{"formula": "Mo5Nb4", "sg": "I4/mmm, #139", "case": "vanadium incorporated on the Nb sublattice, substituted fraction x = 1/12", "xc": "DFT (r2SCAN)", "substitution energy [eV]": 0.1}
{"formula": "IrNi3CuAl5", "sg": "P4mm", "case": "(110) surface, 8.2 Å film", "xc": "r²SCAN+rVV10", "work function [eV]": 4.9}